InBiSb2Se6 (Cm), 2D sheet, layer count 2; rVV10; average electron effective mass 0.15 m_0
Sr4LiB3N6 (Im-3m); HSE06; average electron effective mass 0.38 m_0
Ga8Cd2P8SeS (Pm); GAM; average electron effective mass 0.16 m_0
Mg2Sn2Pb4Te3S5 (P1); r²SCAN; average electron effective mass 0.41 m_0
ReSTe (P-1); LDA; average electron effective mass 1.13 m_0
Y2TeSe2 (C2/m); r²SCAN; average electron effective mass 0.38 m_0
KRbAl2As2O (P-1); HSE06 (remark: doubtful); average electron effective mass 0.23 m_0
VCsCl6 (F-43m); HSE06; average electron effective mass 3.25 m_0
RhSeI (P21/m); r²SCAN+D3(BJ) (remark: doubtful); average electron effective mass 0.37 m_0
CuYOSe (P4/nmm); HSE06; average electron effective mass 0.26 m_0
In2Ga4Te3S3 (Cm), sheet, 1 layer; HSE06+D3(BJ); average electron effective mass 0.28 m_0
In3HgZn2P3S3 (Cm); PBEsol; average electron effective mass 0.08 m_0
CsHF2 (C2/m); rev-vdW-DF2; average electron effective mass 0.57 m_0
OsCs2O2F4 (C2/m); vdW-DF-cx (remark: doubtful); average electron effective mass 4.26 m_0
CdZn3Mg2Se4Te2 (Cm); LDA; average electron effective mass 0.12 m_0
CoAuS2 (R-3m); r²SCAN; average electron effective mass 0.51 m_0
ZrF4 (Ccce), 2D sheet, 1L; r²SCAN+D3(BJ)-ATM; average electron effective mass 2.53 m_0
W2Ta2O11 (R-3m); r²SCAN+D3(BJ); average electron effective mass 0.71 m_0
WSSe (Pmma), 2D sheet, layer count 4; HSE12s (remark: doubtful); average electron effective mass 0.42 m_0
BaN3Cl (P2_1/m); PBEsol+D3; average electron effective mass 1.01 m_0
MgPb3S2Se2 (R3m); r²SCAN; average electron effective mass 0.26 m_0
GaBP2 (Cmmm); r²SCAN; average electron effective mass 0.22 m_0
PbSr3O4 (Pm-3m); PBEsol; average electron effective mass 0.31 m_0
VNbCa3O8 (Cm); r²SCAN (remark: doubtful); average electron effective mass 4.21 m_0